Calculated properties

With PBEsol, we obtain for the (110) surface of MoGeSi (space group I4mm) (11.6 Å film) a density of states within about 0.2 eV of the Fermi level of 0.558 states/eV per atom. Calculations on CdI2-type VTe$_{2}$ with LDA yield a density of states within about 0.2 eV of the Fermi level of 0.897 states/eV per atom, a mean Fermi velocity of 2.900 10⁵ m/s, a largest spin moment on one atom of 0.000 μB and a spin polarisation near the Fermi level of 1.24 %. With PBEsol, we obtain for a (10$\bar{1}$0)-oriented NbTa$_{2}$N$_{3}$ surface (space group P$\bar{6}$2m) (13.5 Å thick film) a density of states within about 0.2 eV of the Fermi level of 0.404 states/eV per atom. With PBE, we obtain for MoTa$_{2}$ (space group Fmmm) a density of states within about 0.2 eV of the Fermi level of 0.915 states/eV per atom, a mean Fermi velocity of 5.483 10⁵ m/s, a shear modulus (Hill average) of 68.72 GPa, a Young's modulus (Hill average) of 186.1 GPa, a Poisson's ratio (Hill average) of 0.354 and a longitudinal speed of sound in a polycrystal of 4.567 km/s. Calculations on a (001) film of Fe (about 8 Å thick, with Ni for the outermost Fe) with PBE (remark: doubtful: the cells may be in different spin or electronic states, so their differences needn't come from the stated change) yield a density of states within about 0.2 eV of the Fermi level of 0.986 states/eV per atom. Calculations on a (010)-oriented TiHfN surface (space group Cmmm) (3.7 Å thick film) with PBEsol yield a density of states within about 0.2 eV of the Fermi level of 1.000 states/eV per atom. Calculations on CrB-type YSi (space group Cmcm) with PBE yield a density of states within about 0.2 eV of the Fermi level of 0.535 states/eV per atom and a mean Fermi velocity of 4.317 10⁵ m/s. With PBEsol, we obtain for the (111) surface of Pd (space group Fm-3m) (13.4 Å film) a density of states within about 0.2 eV of the Fermi level of 2.237 states/eV per atom. Calculations on a (11-20) film of Sn$_{5}$Ba (~8 Å thick) with LDA (remark: doubtful) yield a density of states within about 0.2 eV of the Fermi level of 0.700 states/eV per atom. Calculations on a sheet of ReMo$_{2}$S$_{5}$Se (space group Cm) (1L) with PBE+D3(BJ) yield a density of states within about 0.2 eV of the Fermi level of 0.617 states/eV per atom. With LDA, we obtain for PdNiSi2 (space group Pmn21) a density of states within about 0.2 eV of the Fermi level of 0.291 states/eV per atom. With PBEsol, we obtain for a (100)-oriented Ni$_{2}$CoSi$_{6}$ surface (space group Immm) (5.7 Å thick film) (remark: doubtful) a density of states within about 0.2 eV of the Fermi level of 0.510 states/eV per atom.